Calculated properties

formula	symmetry	case	method	ionization energy [eV]
RbMgSbBr6	#149	(11-20) surface plane, thickness t = 10.6 Å	DFT (r2SCAN)	6.79